Computed values

| compound | symmetry | system | functional | remark | result |
|---|---|---|---|---|---|
| gaseous Nb(NtBu)H(NEt2)2 | - | - | PBE0-D3(BJ) | - | d_min(Nb-N), central atom to ligand 1.752 Å; maximum Nb-N distance between the central atom and its ligands 1.987 Å; Nb-H bond distance, center to ligand 1.801 Å; intrinsic atomic orbital charge on the central Nb 1.19 e; QTAIM atomic charge q(Nb) at the central atom 2.26 e |
| niobium(III) nitride | #225 | fully relaxed (001)[110] shear deformation | r²SCAN | in r2SCAN the structure is unstable, or nearly so, even before it's strained | d_min(Nb–N) at peak stress (neighbor pairs of the unstrained lattice) 2.19 Å; maximum Nb–N bond length at peak stress (bonds as defined in the unstrained crystal) 2.45 Å |